Simulation summary

TM gives a sheet of Zr3S2Se4 (C2/m) (2 layers) an electron affinity (EA) of 5.2 eV. DFT-PBEsol predicts that a neutral missing Pt atom in Cu1 Pt1 W1 (P4/nmm) (calculated in a cell of 54 atoms) has an average DOS within approximately ±0.4 eV of the Fermi level of 0.421 states/eV per atom.